{"formula": "AgAl2Cu2Zn2", "sg": "C2/m, monoclinic", "xc": "r2SCAN", "average net Bader charge per Cu atom [e]": -0.45, "average net Bader charge per Ag atom [e]": -1.04, "average net Bader charge per Zn atom [e]": -0.07, "average net Bader charge per Al atom [e]": 1.04}